DFT results

Within r²SCAN+U, LiVTcO4 [Cm] is found to have a max. atomic moment of 1.46 μB, a magnetization of 0.00 T and an energy gain of the FM state over the most stable alternative spin configuration of -134 meV per magnetic atom.
VTcCl4F2 [C2/m, monoclinic] was studied in r²SCAN+U, where its max. atomic moment equals 2.03 μB, its magnetization equals 0.00 T and its energy gain of the FM state over the most stable alternative spin configuration equals -139 meV per magnetic atom.